Computed values

With HSE06, we obtain for a Vac(Co)^{×} center in CoNiAs (space group P-62m) (27-atom cell, chemical potentials of the pure elements) (remark: doubtful: it includes the strain energy of another functional's geometry) a formation energy of -0.8 eV.
With PBEsol, we obtain for a Rh(Zn)^{×} center in RhZnSn (space group F-43m) (24-atom cell, chemical potentials of the pure elements) a formation energy of 0.6 eV.
Calculations on Ga3Al2N2P3 (space group I-4m2) with B3LYP yield a calculated largest energy gap near the Fermi level of 1.298 eV and a calculated occupied-unoccupied gap of 1.298 eV.
With LDA, we obtain for a Cr(Sn) center in 4H-SnS2 (space group P63mc) (site fraction 1/8) (remark: doubtful: it includes the strain energy of another functional's geometry) a substitution energy E_sub of 0.2 eV.
With PBEsol, we obtain for Mg4ScSe5(110) surface (space group I4/mmm) (10.8 Å thick) a DOS within ~0.2 eV of EF of 0.313 states/eV per atom.
Calculations on IrRh(001) surface (space group Pmmn) (10.8 Å thick) with HSE06 (remark: doubtful: it includes the strain energy of another functional's geometry) yield a specific surface energy of 2.6 J/m2.
Calculations on PdAg8 (space group I4/mmm) with PBEsol yield a heat of formation of 0.0 eV/atom.
With r2SCAN, we obtain for BaNiAuP(100) surface (space group P4/nmm) (5.8 Å thick) a mean NN distance of 2.562 Å, a film thickness measured between the outermost atomic centers of 4.886 Å and a minimum interatomic distance of 2.141 Å.